DFT results

formula & case & method & remark & ⁷¹Ga C_Q [MHz] & electric field gradient asymmetry parameter \\
\hline
a-InGaZnO$_4$ (cooling rate 270 K/ps) & Ga atom (neighbours O at 1.83, 1.86 and 1.93 Å; H at 1.59 Å; nearest metal Ga at 3.12 Å; 1.59 Å from the defect) at an O vacancy holding one H (charge +1; as H on metal; the missing O was bonded to 2 In, 1 Ga and 1 Zn; nearest metals Ga at 1.8 Å, Zn at 2.2 Å, In at 2.6 Å, In at 2.8 Å and Ga at 3.3 Å) & LAK on r²SCAN geometries & such values missed their lab check; a learned potential made the glass & 19.1 & 0.32 \\